First-principles data

Compound	Space group	Theory	Average nearest-neighbor distance around Y (CN = 14) [Å]
Y2ScHf3Ir6	Immm	DFT (r2SCAN)	3.076